DFT results

According to r²SCAN with HSE06 band edges, Be4B on c-BN(110) (remark: this method failed its lab check) has an electron injection barrier of 2.39 eV and a hole injection barrier of 3.39 eV. According to r²SCAN with HSE06 band edges, TaPd$_2$ deposited on SiGe(110) (remark: this method failed its lab check) has an electron injection barrier of 0.75 eV and a hole injection barrier of 0.29 eV. According to r²SCAN with HSE06 band edges, HfRh$_3$ deposited on ZnO(000-1) (remark: this method failed its lab check) has an electron injection barrier of -0.47 eV and a hole injection barrier of 2.97 eV. At the r²SCAN+rVV10 with HSE06 band edges level, a Zr(0001) (P6$_3$/mmc) contact to SrTiO$_3$(100) (Pm-3m) (remark: this method failed a lab check: a barrier's change between two metals on one substrate) shows an electron injection barrier of 0.06 eV and a hole injection barrier of 3.28 eV. According to r²SCAN with HSE06 band edges, TaGe$_2$ deposited on ZnO(0001) (remark: this method failed its lab check) has an electron injection barrier of -0.84 eV and a hole injection barrier of 3.34 eV. At the r²SCAN with HSE06 band edges level, Au$_2$Ga deposited on GaP(001) (remark: this method failed its lab check) shows an electron injection barrier of 1.38 eV and a hole injection barrier of 0.86 eV. According to r²SCAN with HSE06 band edges, ErAs deposited on InAs(001) (remark: this method failed a lab check: a barrier's change between two contacts on one III–V crystal; this method failed a lab check: a barrier's change between two nitrides or other such compounds on Si or Ge; 4f levels left out) has an electron injection barrier of -0.12 eV and a hole injection barrier of 0.37 eV. According to r²SCAN with HSE06 band edges, Hf5Ga3 on CdS(10-10) (remark: this method failed its lab check) has an electron injection barrier of -0.16 eV and a hole injection barrier of 2.33 eV. According to r²SCAN with HSE06 band edges, ZrAg deposited on Ge(001) (remark: this method failed its lab check) has an electron injection barrier of 0.51 eV and a hole injection barrier of 0.14 eV. According to r²SCAN with HSE06 band edges, VPd$_3$ deposited on 6H-SiC(0001) (remark: this method failed its lab check) has an electron injection barrier of 1.35 eV and a hole injection barrier of 1.56 eV. According to r²SCAN+rVV10 with HSE06 band edges, a V$_2$AlC(0001) (P6$_3$/mmc) contact to MnTiO$_3$(0001) (R-3) (remark: this method failed a lab check: a barrier's change between two metals on one substrate) has an electron injection barrier of 0.55 eV and a hole injection barrier of 2.81 eV. According to HSE, B in place of Si at the interface of ZrSi(001) on Si(111) (1.95×10¹⁴ per cm²) (remark: a nearly equal site gives another shift; a lone dopant may differ; an idealized interface; the same calculation in r2SCAN failed its lab check) has an n-type SBH of 0.87 eV and a Schottky barrier height for holes of 0.28 eV. At the r²SCAN+rVV10 with HSE06 band edges level, a Ta$_4$N$_5$(100) (I4/m) contact to GaGeTe(0001) (R-3m) (remark: this method failed a lab check: a barrier's change between two metals on one substrate) shows an electron injection barrier of 0.04 eV and a hole injection barrier of 0.76 eV. At the r²SCAN with HSE06 band edges level, Rh$_2$P deposited on Ge(001) (remark: this method failed its lab check) shows an electron injection barrier of 0.53 eV and a hole injection barrier of 0.12 eV. At the r²SCAN with HSE06 band edges level, HfNi$_2$Si$_2$ deposited on InAlAs$_2$(001) (remark: this method failed its lab check) shows an electron injection barrier of 0.63 eV and a hole injection barrier of 0.73 eV. According to r²SCAN with HSE06 band edges, PdSi on InGaAs2(001) (remark: this method failed a lab check: a barrier's change between two contacts on one III–V crystal; this method failed a lab check: a barrier's change between two nitrides or other such compounds on Si or Ge) has an electron injection barrier of 0.02 eV and a hole injection barrier of 0.50 eV. According to r²SCAN+rVV10 with HSE06 band edges, a Hf(0001) (P6$_3$/mmc) contact to Ba$_2$SnO$_4$(001) (I4/mmm) (remark: this method failed a lab check: a barrier's change between two metals on one substrate) has an electron injection barrier of 0.21 eV and a hole injection barrier of 4.22 eV. According to r²SCAN with hybrid band edges, a-Ti$_{0.6}$Hf$_{0.4}$O$_{1.45}$N$_{0.36}$ on a 4H-SiC substrate (remark: a learned potential made the glass; this method failed a lab check: barrier for electrons) has a conduction band offset (barrier for electrons) of -0.622 eV. At the r²SCAN+rVV10 with HSE06 band edges level, the Os(0001)/corundum-structured In$_2$O$_3$(01−12) interface shows an electron injection barrier of -0.03 eV. According to r²SCAN+rVV10 with HSE06 band edges, a MgCu$_2$(110) (Fd-3m) contact to AgAlTe$_2$(101) (I-42d) (remark: this method failed a lab check: a barrier's change between two metals on one substrate) has an electron injection barrier of 0.86 eV and a hole injection barrier of 1.11 eV. At the r²SCAN with HSE06 band edges level, HfB$_2$ deposited on 4H-SiC(0001) (remark: this method failed its lab check) shows an electron injection barrier of 0.96 eV and a hole injection barrier of 2.17 eV. According to r²SCAN+rVV10 with HSE06 band edges, Fm-3m LaSe(100) on I-42d CdSnAs2(100) (remark: this method failed a lab check: a barrier's change between two metals on one substrate) has an electron injection barrier of -0.55 eV and a hole injection barrier of 0.74 eV. According to r²SCAN with HSE06 band edges, Cd deposited on diamond(110) (remark: this method failed its lab check) has an electron injection barrier of 3.86 eV and a hole injection barrier of 1.44 eV. At the r²SCAN with HSE06 band edges level, YSi deposited on Si(001), with In segregated at the interface (remark: this method failed its lab check) shows an electron injection barrier of 0.39 eV and a hole injection barrier of 0.73 eV. According to r²SCAN with HSE06 band edges, YSi on Si(111), with segregated Sc (remark: this method failed its lab check) has an electron injection barrier of 0.45 eV and a hole injection barrier of 0.67 eV. According to r²SCAN+rVV10 with HSE06 band edges, WS$_2$ monolayer on a TiC(100) electrode (remark: this method failed a lab check: a barrier's change between two contacts, against spectra) has an electron injection barrier of 0.777 eV and a hole injection barrier of 1.289 eV. According to r²SCAN+rVV10 with HSE06 band edges, a ZrW$_2$(110) (Fd-3m) contact to CdSe(110) (F-43m) (remark: this method failed a lab check: a barrier's change between two metals on one substrate) has an electron injection barrier of -0.34 eV and a hole injection barrier of 1.73 eV. According to r²SCAN+rVV10 with HSE06 band edges, P63/mmc Zr2InN(0001) on Fm-3m MgS(100) (remark: this method failed a lab check: a barrier's change between two metals on one substrate) has an electron injection barrier of 0.07 eV and a hole injection barrier of 3.77 eV. According to r²SCAN+rVV10 with HSE06 band edges, the Ru(0001)/CaO(001) interface has an electron injection barrier of 2.60 eV. At the r²SCAN with HSE06 band edges level, ErPt$_2$ deposited on AlGaN$_2$(0001) (remark: this method failed its lab check; 4f levels left out) shows an electron injection barrier of 1.50 eV and a hole injection barrier of 2.68 eV. At the r²SCAN+rVV10 with HSE06 band edges level, a NdSb(100) (Fm-3m) contact to CdS(110) (F-43m) (remark: this method failed a lab check: a barrier's change between two metals on one substrate; 4f levels left out) shows an electron injection barrier of 0.09 eV and a hole injection barrier of 2.02 eV. According to r²SCAN with HSE06 band edges, YNi$_5$ deposited on AlN(0001) (remark: this method failed its lab check) has an electron injection barrier of 2.77 eV and a hole injection barrier of 2.84 eV.